DFT results

Calculations on S₃O₄Cl₄ (space group P1) with rev-vdW-DF2 yield a density ρ of 1.93 g/cc.

Calculations on Ba₃Pd₂O₄Br₂ (space group I4/mmm) with rev-vdW-DF2 yield a density ρ of 6.50 g/cc and a density of states at the Fermi level of 0.22 per eV per atom.

With r2SCAN+rVV10, we obtain for CaNi₄As₄ (space group P4/mmm) a density ρ of 6.17 g/cc, a decomposition energy ΔEd (compound minus competing phases) of 116 meV atom⁻¹, a cohesive energy of 4.22 eV atom⁻¹ and a density of states at the Fermi level of 0.61 per eV per atom.

Calculations on KI₃ (space group I4̄m2) with DFT (PBE) yield a density ρ of 3.05 g/cc, a decomposition energy ΔEd (compound minus competing phases) of 10 meV atom⁻¹ and a cohesive energy of 1.95 eV atom⁻¹.